Computed values

HSE06 hybrid DFT predicts that BaAcGe3 in I-42d, No. 122 has a ρ of 6.38 g/cm^3 and a signed distance to the hull of all other phases (positive above) of 23 meV per atom. r2SCAN meta-GGA gives Ni5B3 in P4/ncc, No. 130 a formation energy from the elements of 0.07 eV atom⁻¹. r²SCAN+U gives Fe2InO4 in Cm a net magnetic moment μ of 0.33 Bohr magnetons per atom. r2SCAN meta-GGA gives Cr2MoO6 in Pbcn, No. 60 a bulk modulus K of 186 GPa. r2SCAN meta-GGA gives Cd2Sc2O5 in P-1, No. 2 a volume of 13.0 Å^3/atom. r²SCAN+rVV10 gives Mo3CoP4 in P-6m2 a ρ of 7.16 g/cm^3, a signed distance to the hull of all other phases (positive above) of 49 meV per atom, an energy of cohesion of 5.28 eV atom⁻¹ and a N(EF) of 0.30 per eV per atom. r2SCAN meta-GGA gives CaIrO3F in Pbcn, No. 60 a maximum on-site magnetic moment of 0.57 Bohr magnetons, a volume magnetization μ0M of 0.00 T and an energy advantage of parallel spin alignment over the best alternative arrangement of -90 meV per magnetic atom. r²SCAN+U+rVV10 gives CrMoF7 in C2 a ρ of 4.22 g/cm^3 and a signed distance to the hull of all other phases (positive above) of 11 meV per atom.